| compound | space group | system | method | remark | result | experimental value |
|---|---|---|---|---|---|---|
| monoclinic Cd₃HgSe₄ | Pm, #6 | - | DFT (r2SCAN) | - | cell length a 7.098 Å; b-axis length 4.349 Å; lattice parameter c 7.525 Å | - |
| tetragonal Mg₆IrZn | I4/mmm, #139 | substitutional Cu on the Zn site, 1 out of 9 | DFT (r2SCAN) | - | cell length a 4.526 Å; lattice parameter c 14.60 Å; ⟨d⟩ from the doped site to its 8 NNs 2.670 Å; volume change per atom -0.211 % | - |
| orthorhombic SnSiGe₂ | Pmc2₁, #26 | substitutional In on the Sn site (site 2 of 2), 1 out of 8 | DFT (r2SCAN) | - | cell length a 4.087 Å; b-axis length 8.275 Å; lattice parameter c 11.72 Å; ⟨d⟩ from the doped site to its 4 NNs 2.581 Å; volume change per atom -0.138 % | - |
| triclinic Ba₄GeBr₄ | P-1, #2 | - | hybrid DFT (HSE06) | - | cell length a 4.844 Å; b-axis length 8.493 Å; lattice parameter c 10.63 Å; calculated density 3.914 g cm⁻³; average nearest-neighbor distance 3.273 Å; mean Ge–neighbor distance (6 nearest neighbors) 3.248 Å | - |
| tetragonal Cs₂NaErF₆ | I4/mmm, #139 | substitutional Rb on the Cs site, 1 out of 6 | DFT (PBEsol) | not the ground state | cell length a 6.344 Å; lattice parameter c 8.951 Å; ⟨d⟩ from the doped site to its 12 NNs 3.135 Å; volume change per atom -0.940 % | - |
| β-MoSi₂ | - | substitutional Ni on the Si site, 1 out of 18 | DFT (r2SCAN) | - | cell length a 4.622 Å; lattice parameter c 6.475 Å; ⟨d⟩ from the doped site to its 10 NNs 2.564 Å; volume change per atom 0.008 % | - |
| wurtzite BeO | P63mc | Ru substituting for Be, 5.56% Ru | DFT (r2SCAN) | - | cell length a 2.736 Å; lattice parameter c 4.482 Å; ⟨d⟩ from the doped site to its 4 NNs 2.022 Å; volume change per atom 5.655 % | - |
| rhombohedral BaMgPdZn | R3m, #160 | - | DFT (r2SCAN) | - | cell length a 4.640 Å; lattice parameter c 17.05 Å | - |
| D019 MoCo₃ | - | - | DFT (PBEsol) | - | cell length a 5.039 Å; lattice parameter c 4.031 Å | a = 5.13 Å (Ni3Sn type) |
| Ta2W3Mo4 | P-3m1 | Hf substituting for Mo (next to 1 Mo, 3 Ta and 4 W), 1 in 16 | DFT (PBEsol) | - | cell length a 4.479 Å; lattice parameter c 8.279 Å; ⟨d⟩ from the doped site to its 8 NNs 2.788 Å; volume change per atom 0.758 % | - |
| β-HgS | F-43m, #216 | substitutional Zr on the Hg site, 6.25% Zr-doped | DFT (r2SCAN) | - | cell length a 5.982 Å; ⟨d⟩ from the doped site to its 4 NNs 2.440 Å; volume change per atom 2.230 % | - |
| tetragonal CoPtNi₂ | I4/mmm, #139 | - | DFT (PBEsol) | - | cell length a 3.604 Å; lattice parameter c 7.209 Å; calculated density 13.18 g cm⁻³; average nearest-neighbor distance 2.548 Å; minimum nearest-neighbour distance 2.548 Å | - |